Calculated properties

compound	symmetry	case	functional	remark	formation energy [eV]
GaAl3P3As	Pm, monoclinic	neutral As vacancy (V_As), relative to the pure elements, supercell of 32 atoms	WC	doubtful: it includes the strain energy of another functional's geometry	3.34
Ga5AlP3As3	P3m1, trigonal	neutral H at an interstitial site (H_i), relative to the pure elements, supercell of 36 atoms	LDA	doubtful: it includes the strain energy of another functional's geometry	1.59
ordered WS0.25Te1.75	Pm, monoclinic	neutral W self-interstitial (W_i), relative to the pure elements, supercell of 24 atoms	HSE06	doubtful: it includes the strain energy of another functional's geometry	3.88
Li4Sr3Si2N6	C2/m, monoclinic	neutral Li vacancy (V_Li), relative to the pure elements, supercell of 45 atoms	HSE06	doubtful: it includes the strain energy of another functional's geometry	2.71